{"compound": "amorphous InGaZnO4 with a low mass density of 5.53 g cm⁻³", "system": "Zn atom (bonded to 5 O; 3.06 Å from the defect) at interstitial H (charge -1; as a hydroxyl; nearest metals Zn at 2.3 Å, Zn at 2.4 Å, Ga at 3.0 Å, In at 3.0 Å and Zn at 3.0 Å)", "method": "DFT-r2SCAN", "remark": "not checked against measurements; a learned potential made the glass; metals trap two of the electrons, and in HSE06 such forms are almost never as stable as charge +1; includes a lasting rearrangement of the glass; without the cell's charged background, about 0.2 eV higher per unit of positive charge; with the core hole its sign may differ", "initial-state chemical shift of the Zn 1s binding energy from its mean in the defect-free film [eV]": -0.32, "initial-state Zn 1s core-level binding energy shift relative to the same atom in the defect-free structure [eV]": -0.02}